Simulation summary

Compound  Case  Theory  Remark  non-radiative electron-capture barrier by Marcus theory, starting from charge state -1 [eV]
monoclinic HfO₂  complex of tungsten at the hafnium position and a hafnium vacancy defect, net spin 1 μB at charge -1 and 0 μB at charge -2  DFT (r2SCAN)  one charge is never the lowest (negative U); from an extrapolated curve; such barriers missed their lab check, and real ones can be far lower  1.28